Calculated properties

r2SCAN run on a-InGaZnO₄ (cooling rate 3 K/ps), O atom (bonded to 1 In, 1 Ga and 2 Zn; 3.14 Å from the defect) at an O vacancy holding two H (charge +2; as one H on metal and a hydroxyl; the missing O was bonded to 2 In, 1 Ga and 1 Zn; nearest metals Ga at 1.9 Å, Zn at 2.1 Å, In at 2.3 Å, In at 2.5 Å and Zn at 3.3 Å) (remark: such values missed their lab check; a learned potential made the glass) finished: ¹⁷O quadrupolar coupling constant C_Q = -3.47 MHz, quadrupolar asymmetry parameter ηQ = 0.84